Calculated properties

AgI [F-43m]
functional: r2SCAN+SOC
valence split off energy: 0.62 eV
valence spin splitting: 9 meV
conduction spin splitting: 0.00 meV

Ca3MgTe4 [Cmmm]
functional: r2SCAN+SOC
valence split off energy: 0.88 eV
valence spin splitting: 0.00 meV
valence spin splitting coefficient α: 0.00 eV Å
conduction spin splitting: 0.00 meV
conduction spin splitting coefficient α: 0.00 eV Å

Mg4GeSi [P4/mmm]
functional: r2SCAN+SOC
valence split off energy: 0.11 eV
valence spin splitting: 0.00 meV
valence spin splitting coefficient α: 0.00 eV Å
conduction spin splitting: 0.00 meV
conduction spin splitting coefficient α: 0.00 eV Å

LiCu3HfSe4 [P-43m]
functional: r2SCAN+SOC
valence split off energy: 0.032 eV
valence spin splitting: 0.00 meV
conduction spin splitting: 0.00 meV

Sr2HgAsP [Cmc21]
functional: r2SCAN+SOC
valence split off energy: 0.15 eV
valence spin splitting: 2 meV
valence spin splitting coefficient α: 0.23 eV Å
conduction spin splitting: 3 meV
conduction spin splitting coefficient α: 0.30 eV Å

Rb2Zn3Se4 [Ibam]
functional: r2SCAN+SOC
valence split off energy: 0.36 eV
valence spin splitting: 0.00 meV
valence spin splitting coefficient α: 0.00 eV Å
conduction spin splitting: 0.00 meV
conduction spin splitting coefficient α: 0.00 eV Å

Na2Pd(SeO3)2 [C2/m]
functional: r2SCAN+SOC
valence split off energy: 0.26 eV
valence spin splitting: 0.00 meV
valence spin splitting coefficient α: 0.00 eV Å
conduction spin splitting: 0.00 meV
conduction spin splitting coefficient α: 0.00 eV Å

MgIn2Te4 [P-42m]
functional: r2SCAN+SOC
valence split off energy: 0.74 eV
valence spin splitting: 0.00 meV
valence spin splitting coefficient α: 0.19 eV Å
conduction spin splitting: 0.00 meV
conduction spin splitting coefficient α: 0.27 eV Å